Simulation summary

Formula  Space group  Case  Theory  Remark  Result
Ti10Al3Sb3  P-62m  Sn substituting for Sb, 1 in 6  SCAN+rVV10  doubtful: it includes the strain energy of another functional's geometry  substitutional energy 0.43 eV
anti-rutile dititanium nitride  -  -  WC  -  mean density of states in a window of roughly ±0.4 eV centred on EF 0.519 states/eV per atom
ScGe₂TaO₈  I4̄m2  Cl_{O} (site 1 of 2), substituted fraction x = 1/32  r2SCAN+D3(BJ)  -  substitutional energy 4.43 eV
Ba₃Pb₅Si₄O₁₆  Pm  -  MACE-MPA-0 (machine-learned potential)  -  V/N 16.9 Å^3/atom
ordered Hf₂Se₀.₅S₀.₅  P6̄m2  Zr_{Hf} (3-fold site), substituted fraction x = 1/16  DFT-r2SCAN  -  mean density of states in a window of roughly ±0.4 eV centred on EF 0.451 states/eV per atom
copper(I) phosphide  P6₃cm  As_{P}, substituted fraction x = 1/6  DFT-HSE06  -  mean density of states in a window of roughly ±0.4 eV centred on EF 0.073 states/eV per atom
Zn₆Sb₃AsO₁₂  Pc  -  SevenNet-0+D3(BJ) (machine-learned potential)  -  bulk elastic modulus 23 GPa
KNa₂Au₃P₂  R3̄m  -  r2SCANh  -  V/N 23.1 Å^3/atom
La₂SbTe₃(100) surface  P4/nmm  11.1 Å thick film  r2SCAN+SOC  doubtful: it includes the strain energy of another functional's geometry  surface formation energy 0.74 J/m^2
Hf2IrCo2  P4/mbm  (101) surface, 9.1 Å film  DFT (LDA)  doubtful  mean density of states in a window of roughly ±0.2 eV centred on EF 0.886 states/eV per atom
Au₃In₂Bi  Cmcm  -  SevenNet-l3i5 (machine-learned potential)  -  bulk elastic modulus 71 GPa
Hf₃GeCN  P3̄m1  -  DFT-PBEsol  -  bulk elastic modulus 197 GPa